Calculated properties

Calculations on interstitial H in a stack of orthorhombic Hf0.5Zr0.5O2 between TiN(111) electrodes with 5.6 more O per nm² (5.6 Å from the electrode's outer plane at interface 1, in the orthorhombic Hf0.5Zr0.5O2, 6.3×10¹³ per cm²) with LAK (remark: one site in one model; the oxide holds a little charge at the Fermi level) yield a charge state at the electrode's Fermi level of -1 e.
With B3LYP-D4/C-PCM, we obtain for the intermediate in the aqueous oxidation of the Si-Si bond of SiH(OH)-SiH2 in the ring SiH(OH)(SiH2)3 (a cluster model of amorphous silicon) by HO2⁻ (3 further explicit waters, etchant at 1 mol/L, multistep oxidation; at this point: adduct) a Si-Si distance (bond to the leaving group) of 2.568 Å.
With PBEsol, we obtain for perovskite BaTiO3 with 5 Ca for Ba in 8 formula units (one quasi-random cell, stress-free, space group Pmm2, pseudocubic axes a ≤ b ≤ c) (remark: the same calculation in r2SCAN+rVV10 missed its lab check; the perovskite cell's tilts and polarity may come from its cation order; the cell is polar, so this may be a frozen ferroelectric's response) a soft-mode frequency along a of 71 cm-1, a soft-mode frequency along b of 64 cm-1, a soft-mode frequency along c of 168 cm-1, a soft-mode share of the ionic permittivity along a of 0.58, a soft-mode share of the ionic permittivity along b of 0.48 and a soft-mode share of the ionic permittivity along c of 0.28.
Calculations on interstitial hydrogen in an a-Ta2O5 stack contacted on both sides by TiN(001) electrodes (interface 1, 5.7 Å from the electrode's outer plane, in the amorphous Ta2O5 film, 8.6×10¹³ /cm²) with HSE06 (remark: one site in one model) yield a charge state at the electrode's Fermi level of -1 e, a number of Bader electrons that the electrode gains from the defect of -0.28, a length of the H atom's shortest bond, to Ta of 1.92 Å and a Bader charge of the H atom of -0.40 e.
Calculations on a Si atom (bonded to 1 N at 1.71 Å and 3 Si at 2.35 to 2.36 Å; 1.1 Å into the Si0.75Ge0.25 from the interface) in a stack of nitrided SiO2 on Si0.75Ge0.25(110) strained to Si with r2SCAN ΔSCF on HSE06 geometries (remark: atoms' shifts narrowly missed their lab check; one small model of the interface; the frozen core made Si's shifts 12% too large in test molecules) yield a core-level Si 2p binding-energy shift (relative to the mean line inside the Si0.75Ge0.25) of 0.29 eV.
With r2SCAN+rVV10, we obtain for a cluster of 5 Mo atoms on Si(111) with each top Si atom bonded to one CH3 (remark: this method missed its lab check; reactions weren't searched for, so a lower one may exist) an energy of a form that breaks surface bonds, relative to the lowest intact form of -1.47 eV.
Calculations on an O atom (bonded to 3 In and 1 Zn; 2.80 Å from the defect) at an O vacancy (charge 0; the missing O was bonded to 4 In; nearest metals In at 1.7 Å, In at 1.9 Å, In at 2.1 Å, In at 2.6 Å and Zn at 3.2 Å) in amorphous oxide with a metal composition of In:Ga:Zn = 5:1:3 with HSE06 on r2SCAN geometries (remark: such values missed their lab check; a learned potential made the glass; it may ionize in a larger cell) yield a quadrupole coupling C_Q of ¹⁷O of 2.45 MHz.
With HSE06 on r2SCAN geometries, we obtain for the F-43m SiGe host with indium incorporated at 3.12% of the silicon lattice positions (7.3×10²⁰ cm⁻³) (neutral dopants arranged periodically in an ordered alloy, fixed undoped r2SCAN cell, without spin-orbit interaction) (remark: not checked against measurements) a Fermi level below the valence band edge (undoped host with as many holes in rigid bands) of 0.291 eV and a density of states at the Fermi level (undoped host with as many holes in rigid bands) of 4e+21 per eV per cm³.
With LAK on r2SCAN geometries, we obtain for an O atom (bonded to 2 In and 2 Zn; 3.73 Å from the defect) at an O vacancy (charge 0; the missing O was bonded to 3 In and 1 Zn; nearest metals In at 1.8 Å, In at 2.0 Å, Zn at 2.1 Å, In at 2.6 Å and Ga at 3.3 Å) in amorphous oxide with a metal composition of In:Ga:Zn = 2:1:1 (remark: such values missed their lab check; a learned potential made the glass) a quadrupole coupling C_Q of ¹⁷O of -1.50 MHz.
With ωB97M-V/SMD//B3LYP-D4 with 12 explicit outer waters and a learned potential's vibrations, we obtain for the aqueous conversion of [ZrCl3(H2O)4]⁺ (pentagonal bipyramidal, singlet) to [ZrCl3(H2O)5]⁺ (square antiprismatic, singlet) (water in the balanced reaction taken as liquid) (remark: not checked against measurements; unsure by about 10 kJ/mol) a standard Gibbs energy change at 25 °C of 16.0 kJ/mol.
With RPBE//rev-vdW-DF2, we obtain for the reaction SiH2F* → SiHF* + H* on Si-terminated IrSi(011) (axes b < a < c) (remark: not checked against measurements) a reaction energy (each species adsorbed separately) of -0.24 eV.
Calculations on hydrolysis of Si(OH)2F–OSi(OH)3 (a cluster mimicking SiO2) at the Si–O bond promoted by NH3(aq) (microsolvated by 3 extra waters, 1 mol/L etchant, associative route) with ωB97M-V/SMD//B3LYP-D4 (remark: this method missed its lab check) yield an electronic energy of the product complex relative to the separated reactants of -63.6 kJ/mol.
With BEEF-vdW on rescaled rev-vdW-DF2 geometries, we obtain for Sb in place of one Co atom 0.2 Å below the Al/Co-terminated CoAl(110) surface (Sb relaxes off the site) (remark: the same calculation in rev-vdW-DF2 missed its lab check on pure metals) a substitution energy (Sb taken from gaseous SbH3 minus 3/2 H2, Co returned to ferromagnetic solid Co) of -1.42 eV and a segregation energy (from the like site 4.1 Å deep, negative if this site is favored) of -4.59 eV.
With r2SCAN + T-matrix and Boltzmann transport, we obtain for Si on Sb's site in AlSb [F-43m] (charge -1, no free-carrier scattering) (remark: this method missed its lab check on dopants that give free carriers; the defect's scattering is probably a little low) a threshold defect concentration (lowering the lattice thermal conductivity at 300 K by 10%) of 5.1e+18 cm⁻³ and a threshold defect concentration (lowering the lattice thermal conductivity at 300 K by 50%) of 1.1e+20 cm⁻³.
Calculations on the reaction CH2CCHCCH* → CHCCHCCH* + H* on Mo(110) with RPBE//rev-vdW-DF2 (remark: not checked against measurements) yield a reaction energy (each species adsorbed separately) of -0.67 eV.
Calculations on the gas-phase dissociative ionization e⁻ + Al(O)Me → AlO + CH3⁺ + 2 e⁻ with r2SCAN-D4//ωB97X-D3(BJ) (remark: not checked against measurements) yield a thermochemical threshold energy at 0 K of 13.01 eV.
Calculations on an O atom (bonded to 2 In and 1 Ga at 1.87 to 2.09 Å) in amorphous oxide with a metal composition of In:Ga:Zn = 2:2:1 (non-defective cell, melt-quench realization 6) with LAK on r2SCAN geometries (remark: such values missed their lab check; a learned potential made the glass) yield a quadrupole coupling C_Q of ¹⁷O of 3.40 MHz.
Calculations on a C atom (bonded to 3 H and N; C-N 1.46 Å; one of 4 alike) of intact adsorbed HfCp(NMe2)3 on Ru(0001), with a quarter layer of O in hcp hollows (2×2) (coverage 0.99 per nm²) with r2SCAN ΔSCF on r2SCAN+rVV10 geometries (remark: not checked against measurements) yield a core-level C 1s binding-energy shift (relative to C bonded to 3 H and N in gaseous HfCp(NMe2)3, after adding the adsorbate-free surface's work function) of -0.29 eV, an initial-state part of the C 1s shift (relative to C bonded to 3 H and N in gaseous HfCp(NMe2)3, after adding the adsorbate-free surface's work function) of 1.32 eV and a final-state (screening) part of the C 1s shift (relative to C bonded to 3 H and N in gaseous HfCp(NMe2)3, after adding the adsorbate-free surface's work function) of -1.61 eV.
Calculations on an O vacancy near the interface of SiO2 on 4H-SiC(11-20) (1.7 Å into the amorphous SiO2 from interface 2, at a site bonded to 2 Si) with r²SCAN (remark: one site in one model; one charge is only metastable; the carrier is trapped on other atoms nearby; the defect moves or rebonds away from this site; the same calculation in HSE06 missed its lab check) yield a transition level above valence band of 4H-SiC (-1/-2) of 3.32 eV.
With HSE06-D3(BJ) on r2SCAN+rVV10 geometries, we obtain for a bilayer of WSSe (Se-W-S from the bottom) on MoSSe (Se-Mo-S from the bottom) in AbA CaC stacking (site order bottom to top, uppercase = anion, coherently strained layers) (remark: not checked against measurements) an electrostatic potential step (vacuum above minus below) of -1388.7 mV.
Calculations on Cl⁻ binding to [Al(H2O)6]³⁺ in water to give [AlCl(H2O)5]²⁺ and H2O with LC-ωPBE-D3(BJ)/SMD//B3LYP-D4 with no outer waters (remark: the same calculation in ωB97M-V/SMD missed its lab check; the method's mean absolute error on like measurements is 8.8 log units) yield a log10 of the binding constant at 25 °C of 8.1.
With PBE0-D3(BJ), we obtain for gaseous CoCl2(AsH3) a Co-Cl distance (centre to ligand) of 2.131 Å, a Co-As distance (centre to ligand) of 2.511 Å, an intrinsic atomic orbital charge on the central Co of 1.13 e and a Bader charge on the central Co of 1.08 e.
With LAK on r2SCAN geometries, we obtain for diamond-structure Si (Fd-3m) in which Al replaces 1.56% of the atoms (N_Al = 7.7×10²⁰ cm⁻³) (periodic dopants in the neutral charge state, lattice vectors of the r2SCAN-relaxed undoped host, spin-orbit effects omitted) (remark: the same calculation in HSE06 missed its lab check) a calculated change in the band gap (undoped host with as many holes in jellium) of 0.016 eV, an optical effective mass (undoped host with as many holes in jellium) of 0.382 m_e and a unscreened plasma energy (undoped host with as many holes in jellium) of 1.67 eV.
With HSE06 on r2SCAN geometries, we obtain for an O atom (bonded to 1 In, 1 Ga and 2 Zn; 2.97 Å from the defect) at an O vacancy (charge 0; the missing O was bonded to 3 In and 1 Zn; nearest metals Zn at 1.6 Å, In at 2.0 Å, In at 2.3 Å, In at 2.5 Å and Zn at 3.0 Å) in amorphous InGaZnO4 (remark: such values missed their lab check; a learned potential made the glass) a quadrupole coupling C_Q of ¹⁷O of 4.12 MHz.
Calculations on a Ga atom (neighbours O at 1.82, 1.89 and 1.90 Å; H at 1.55 Å; nearest metal Zn at 2.90 Å; 1.55 Å from the defect) at an O vacancy holding one H (charge +1; as H on metal; the missing O was bonded to 2 Ga and 1 Zn; nearest metals Ga at 1.8 Å, Zn at 2.3 Å, Ga at 2.3 Å, Zn at 3.1 Å and Ga at 3.1 Å) in amorphous oxide with a metal composition of In:Ga:Zn = 1:3:6 with LAK on r2SCAN geometries (remark: such values missed their lab check; a learned potential made the glass) yield a quadrupole coupling C_Q of ⁷¹Ga of -25.2 MHz and a field-gradient asymmetry η of 0.38.
Calculations on an In atom (neighbours O at 2.16, 2.24, 2.24, 2.24, 2.26 and 2.40 Å; H at 1.86 Å; nearest metal In at 3.06 Å; 1.86 Å from the defect) at interstitial H (charge -1; as H on metal; nearest metals In at 1.9 Å, In at 1.9 Å, Zn at 2.7 Å, In at 3.2 Å and In at 3.3 Å) in amorphous oxide with a metal composition of In:Ga:Zn = 3:2:1 with HSE06 on r2SCAN geometries (remark: such values missed their lab check, which had only other elements; a learned potential made the glass; usually not the lowest form at this charge) yield a quadrupole coupling C_Q of ¹¹⁵In of -181 MHz and a field-gradient asymmetry η of 0.46.
Calculations on the removal of one surface atom as Ag(g) on clean Ag(100) surface (1.33 nm² surface cell) with r2SCAN+rVV10 (remark: not checked against measurements; an upper bound) yield a removal energy (at the easiest site found, with any ligands taken from the surface) of 3.69 eV.
Calculations on the band of the Hf-Cl stretch of Cl bonded to Ge and Hf (one mode per cell) at the reacting site after the step HfCl4 → HfCl3* + Cl* on bare Ge(100), with buckled dimers (p(2×2)) (1.3 nm² cell) with rev-vdW-DF2 (remark: the product may have lower forms) yield a harmonic wavenumber of 298 cm-1.
Calculations on the gas-phase dissociation VMe⁻ → V + CH3⁻ with ωB97M-V//ωB97X-D3(BJ) (remark: not checked against measurements; a ground state's spin is unsure) yield a dissociation energy at 0 K of 2.83 eV.
With scalar-relativistic Hartree-Fock, we obtain for an isolated pair of neutral Te and Au atoms (lowest electronic state found, spin-unrestricted) (remark: unlike r2SCAN's) a net number of unpaired spins (0.6 Å apart) of 5.
With r2SCAN+rVV10, we obtain for SiH(NMe2)3 adsorbed on bare Cu2O(111) (molecular adsorption, coverage 0.81 nm⁻²) (remark: at best metastable, as a reacted form is lower in r2SCAN+rVV10) a deformation energy of the surface of 0.63 eV, a deformation energy of the adsorbate of 0.63 eV, an interaction energy of the deformed adsorbate and surface of -2.98 eV and a nonlocal dispersion term of the adsorption energy of -0.69 eV.
Calculations on the SF4 adsorption complex on an isolated two-dimensional MoS2 single layer (molecular adsorption, coverage 0.72 nm⁻²) with ωB97M-V//r2SCAN+rVV10 (remark: not checked against measurements) yield an adsorption energy (negative if bound) of -0.28 eV.